DFT results

PBE0-D3(BJ)//ωB97X-D3(BJ) gives the gas-phase dissociative ionization e⁻ + SiMe2(OtBu) → SiMe2 + OtBu⁺ (rearranged) + 2 e⁻ (remark: not checked against measurements) a thermochemical reaction threshold ΔE(0 K) of 9.73 eV. HSE06 gives Li interstitial migration in sinoite (disilicon dinitride oxide) (path: the lowest for long-range travel along one line, charge +1) (remark: not checked against measurements) a lowest eigenvalue of the saddle-point elastic dipole tensor relative to the orientation-averaged ground state (positive for lattice expansion) of 1.5 eV, a second-largest eigenvalue of the migration dipole tensor P_sad − ⟨Pgs⟩, ground state averaged over its orientations, positive sign for dilation of 4.5 eV and a max. principal value of the migration dipole tensor, transition state minus orientational average of the ground state (> 0 for expansion) of 6.6 eV. LAK on r2SCAN geometries gives an O atom (neighbours Zn at 1.93 Å (which has 3 O), Zn at 2.00 Å (4 O), Zn at 2.01 Å (4 O), Zn at 2.01 Å (4 O); 2.21 Å from the defect) at an O vacancy (charge +1; the missing O was bonded to 1 In and 3 Zn; nearest metals In at 1.6 Å, Zn at 2.0 Å, Zn at 2.2 Å, Zn at 2.6 Å and Zn at 3.0 Å) in amorphous indium gallium zinc oxide with an atomic ratio of In:Ga:Zn = 5:1:6 (remark: not checked against measurements; a learned potential made the glass; this form is never the stable one in HSE06) a Fermi contact coupling A_iso of ¹⁷O of -62.2 MHz, a smallest-magnitude principal component of the oxygen-17 hyperfine interaction of -52.0 MHz, an intermediate-magnitude principal value of the ¹⁷O hyperfine tensor of -52.1 MHz and a ¹⁷O hyperfine tensor eigenvalue of greatest magnitude of -82.6 MHz. binary-encounter-Bethe (BEB) theory on Hartree-Fock orbitals with an ωB97M-V threshold predicts that gaseous SiF(NCO) (name: fluoro(isocyanato)silicon) (remark: not checked against measurements) has a total electron-impact ionization cross section at 100 eV of 7.49 Å², a total electron-impact ionization cross section at 200 eV of 6.36 Å², a total electron-impact ionization cross section at 500 eV of 3.95 Å² and a total electron-impact ionization cross section at 1000 eV of 2.45 Å². r2SCAN+rVV10 predicts that a single ruthenium adatom on ruthenium (0001) with antimony on a quarter of the top-layer lattice sites (remark: not checked against measurements; functionals disagree on its spin; the slab's magnetism may be an artefact; the added element's arrangement is assumed) has a surface migration energy by the hopping mechanism, easiest direction of 0.562 eV and a barrier for replacement of a surface-layer atom by the adatom (exchange process) of 0.645 eV. r2SCAN-D4//ωB97X-D3(BJ) predicts that the gas-phase dissociation ZnEt(SiMe3) → ZnEt + SiMe3 (remark: not checked against measurements) has a D_0 of 2.64 eV. rev-vdW-DF2//r2SCAN+rVV10 predicts that CHF3/β-Si3N4(0001) (clean surface) (coverage 0.67 per nm², reacted: split into CHF (on N) and 2 × F (on Si), 2 C-F bonds opened) (remark: not checked against measurements; the surface is metastable, as it has a lower form; other products may be lower) has a reactive adsorption energy from the gas (negative if exothermic) of -5.11 eV. LAK on r2SCAN geometries predicts that a Ga atom (neighbours O at 1.80, 1.87, 1.87 and 1.89 Å; nearest metal Ga at 3.11 Å; 4.17 Å from the defect) at an O vacancy (charge +1; the missing O was bonded to 2 In, 1 Ga and 1 Zn; nearest metals In at 1.9 Å, Zn at 2.2 Å, In at 2.4 Å, Ga at 2.6 Å and Ga at 3.7 Å) in amorphous indium gallium zinc oxide with an atomic ratio of In:Ga:Zn = 2:3:1 (remark: a learned potential made the glass; it may ionize in a larger cell; this form is never the stable one in HSE06) has an atomic s spin population ρs in the PAW sphere of 0.004 electrons, a spin-up minus spin-down p occupancy of the atom's PAW sphere of 0.003 electrons and a net spin of d character in the atom's projector augmented-wave sphere of 0.001 electrons. RPBE predicts that an ordered alloy formed by replacing 1 out of every 2 Al atoms with Y in aluminium nitride [P63mc] (wurtzite, charge-neutral AlYN2 supercell, space group P3m1, Y occupying entire (0001) planes, uniaxial tension along [0001], other stress components relaxed) (remark: not checked against measurements; earlier instabilities weren't tested) has a theoretical tensile strength, taken at the first true-stress peak of 21.7 GPa, an ε_eng at peak tensile stress of 17.5 % and a solute-induced relative change in the host's ideal strength in tension of -38.9 %. ωB97M-V//PBE0-D3(BJ) predicts that the gas-phase reaction SbH2Ph → SbH + C6H6 (remark: not checked against measurements; the products need a change of spin) has an enthalpy of activation, ΔH‡, at T = 298 K for one step of 153.1 kJ/mol, an activation Gibbs energy ΔG‡ at 298 K and 1 bar for a single step of 157 kJ/mol, an activation Gibbs energy ΔG‡ at 500 K and 1 bar for a single step of 159 kJ/mol and an activation Gibbs energy ΔG‡ at 700 K and 1 bar for a single step of 162 kJ/mol. rev-vdW-DF2 predicts that MoO(OH)Cl2(a) → MoO2Cl2(a) + H(a) on the Si-terminated (110) face of Mo3Si has a d(O–H) at the transition state for the bond being cleaved of 1.32 Å, a magnitude of the TS imaginary frequency with the slab atoms held fixed of 1364 cm⁻¹, a net Bader charge of the adsorbate at the transition state of -1.49 e and a ZPE difference between transition state and initial state of -0.18 eV. B2GP-PLYP-D3(BJ)//ωB97X-D3(BJ) gives the gas-phase ion-pair formation e⁻ + FeCp(OH) → FeCp⁺ + OH⁻ + e⁻ (remark: not checked against measurements) a thermochemical reaction threshold ΔE(0 K) of 9.42 eV. vdW-DF2 predicts that atomic N adsorbed on TiN(111), with a full layer of NH in the places of the next N (surface coverage 1.08 /nm²) (remark: not checked against measurements; an idealized termination; a bond of the surface opens) has an energy of adsorption, negative when adsorption is favorable of -3.47 eV and a binding energy relative to ½ N2 (negative = more stable than ½ N2) of 1.65 eV. r²SCAN predicts that cobalt impurity at the CSL Σ3 (112)[1-10] symmetric tilt boundary in face-centred cubic copper (one impurity atom per 0.63 nm²) (remark: not checked against measurements) has a surface segregation energy from a substitutional site in bulk Cu, solute at its most stable site on either fracture surface (negative if bound) of 0.01 eV. HISS predicts that V_O near the a-Al2O3/a-InGaZn4O7 interface (1.3 Å into the amorphous Al2O3 from interface 2, total charge +1, reaction: H in the O vacancy → the vacancy + H on a nearby anion) (remark: one path at one site in one model; not checked against measurements) has an energy barrier from the initial state to the transition state of 2.06 eV. HSE06 predicts that a S_O center in c-diindium trioxide (+3 charge state, S = 1/2, symmetry close to C1) (remark: this charge is never the stable one) has a net unpaired spin on all indium atoms combined of 0.01 electrons, a net unpaired spin on all oxygen atoms combined of 0.54 electrons and a net unpaired spin on all sulfur atoms combined of 0.45 electrons. r2SCAN+rVV10 predicts that the etch step HBr(g) → Br (on 1 Ga) + H (on 1 O) (HBr splitting its H-Br bond, starting over Ga and O) on fluorinated β-Ga2O3(010), with 2.9 terminal F and 8.7 bridging F per nm² (1.37 nm² cell) (remark: the surface is metastable, as it has a lower form) has a change Δp in the outward component of the cell's electric dipole moment from the starting surface to the final state with products adsorbed of 0.00 e Å. r2SCAN+rVV10 predicts that one In atom on free-standing monolayer 1H-MoS2 with Nb in place of one Mo (remark: this method missed its lab check) has a binding strength at the deepest site, measured from the isolated atom (positive if bound) of 3.29 eV, a saddle-point energy for permeation relative to the free atom of 4.79 eV, an adsorption energy at the most stable site relative to bulk In, negative if more stable than the bulk of -0.64 eV, an energy of the penetration transition state referenced to bulk In of 7.43 eV, a most favourable site energy, adatom on the perfect sheet taken as zero of -1.89 eV and a ΔETS for passing through the sheet (ref. adatom on pristine sheet) of 6.19 eV. scalar-relativistic r2SCAN predicts that the In + Te system (two neutral atoms in free space) (different orbitals for different spins, lowest state found) has a number of spin-up minus spin-down electrons with the atoms 0.8 Å apart of 3, a number of spin-up minus spin-down electrons with the atoms 0.9 Å apart of 1, a number of spin-up minus spin-down electrons with the atoms 1 Å apart of 1, a number of spin-up minus spin-down electrons with the atoms 1.1 Å apart of 1, a number of spin-up minus spin-down electrons with the atoms 1.2 Å apart of 1 and a number of spin-up minus spin-down electrons with the atoms 1.3 Å apart of 1. HSE06 predicts that Pt on Si's site in 4H-SiC [P63mc] (on the hexagonal site of Si, net spin 3 μB at charge -1 and 2 μB at charge -2) (remark: from an extrapolated curve; such barriers missed their lab check, and real ones can be far lower) has an electron capture barrier Eb (classical, CCD, initial charge state q = -1) of 0.05 eV. RPBE//r2SCAN+rVV10 predicts that the removal of one surface atom as HfF4(g) on restructured clean m-HfO2(001) after adsorption of 5.7 HF molecules per nm² (in-plane supercell area: 1.05 nm2) (remark: not checked against measurements; a rebuilt layer, which a real surface needn't reach; an upper bound) has a lowest-energy removal cost among the sites examined, any ligands taken off the surface of 2.74 eV. transition-state theory on r2SCAN+rVV10 gives MoO2Cl2 adsorbed on a full inhibitor layer of tris(dimethylamino)(methyl)silane (bound by SiMe(NMe2)3 + H* → SiC5H15N2* + C2H7N; 1.4 per nm²), less one molecule per cell, on OH-terminated amorphous SiO2 (4.1 OH nm⁻²) (1.45 nm² surface unit cell, gas-phase pressure of 10 Pa) (remark: not checked against measurements; one patch of a glass that a learned potential made; the slab has a lower form; with estimated vibrations) a lg θeq for molecular adsorption at 400 °C, with no reactions considered of -7.3. ωB97M-V//ωB97X-D3(BJ) gives gaseous TiF4(thf) (name: tetrafluoro(tetrahydrofuran)titanium) an E⁺(R_cation) − E⁺(R_neutral) for a cation made of weakly interacting fragments of -1.29 eV and an anion energy change on optimisation from the neutral molecule's geometry of -0.99 eV. optB88-vdW//r2SCAN+rVV10 gives the reaction Hf(NMe2)4 → Hf(NMe2)3* + NMe2* (Hf(NMe2)4 = tetrakis(dimethylamido)hafnium) on 0.50 ML O/Mo(110) in the (2×1) phase (3-fold hollow sites) (1.12 nm² periodic slab model) (remark: r2SCAN+rVV10 missed its lab check on barriers; from a constrained structure, not a true saddle) a ΔETS (vs. separated reactants) of 0.06 eV.